DFT results

HSE06+D3 run on C3H3BrN2O3 (space group P2_1/m, #11), +1% equibiaxial strain in (001) finished: longest distance from N to its first shell of neighbours = 1.378 Å, strain normal to the (001) plane = -0.367 %